{"compound": "Ca2PN3", "space_group": "Cmce, #64", "method": "G0W0 with the Wannier-Mott model (from r²SCAN)", "remark": "with the binding by the Wannier-Mott model", "theoretical optical bandgap at the G0W0/BSE level [eV]": 4.39}
{"compound": "Cs3SbS3", "space_group": "R3m, #160", "method": "G0W0 with the Bethe-Salpeter equation (from r²SCAN)", "theoretical optical bandgap at the G0W0/BSE level [eV]": 3.30, "lowest direct excitonic transition energy from G₀W₀ and the Bethe–Salpeter equation [eV]": 3.37, "theoretical excitonic binding energy entering the optical bandgap [eV]": 1.06}
{"compound": "Mg7Si2O8(OH)6 phase A", "method": "G0W0 with the Bethe-Salpeter equation (from r²SCAN)", "remark": "estimated for the indirect exciton, with the direct one at 7.64 eV", "theoretical optical bandgap at the G0W0/BSE level [eV]": 7.52}
{"compound": "BeSiO3", "space_group": "Ibam, #72", "method": "G0W0 with the Bethe-Salpeter equation (from r²SCAN)", "remark": "estimated for the indirect exciton, with the direct one at 8.53 eV", "theoretical optical bandgap at the G0W0/BSE level [eV]": 8.34}